DFT results

- TaN [Fm-3m], free-standing 1.02 nm diameter [110] nanowire, 24 atoms per repeat, as Ta12N12, 300 K, current along the wire, by projection on atomic spheres: r2SCAN meta-GGA (remark: magnetic here, unlike the bulk, perhaps spuriously; another spin state competes) share of the ballistic conductance (on the undercoordinated atoms) 63.0 %